Simulation summary

GGA-PBEsol gives CGe₇ (010) in Cm, monoclinic (thickness t = 7.6 Å) (remark: doubtful: the gap is so narrow that the bands may be crossed or inverted) a theoretical band gap Eg of 0.07 eV.